{"formula": "Ta6MoW4Co", "sg": "Imm2", "xc": "optB88-vdW", "remark": "doubtful: it includes the strain energy of another functional's geometry", "E_mix (ref. Ta6Mo5Co and Ta6W5Co, both Immm) [meV per atom]": 2.289}